{"formula": "S_Ni at the Σ11 (113)[1-10] symmetric tilt grain boundary in CaF2-type NiSi2", "case": "one solute per 0.72 nm² of GB, occupying the Ni site that is most compressed", "xc": "r²SCAN", "remark": "not checked against measurements; the solute relaxes over 1 Å off that site", "solute binding energy relative to a substitutional site in bulk NiSi2, negative if bound [eV]": -0.06}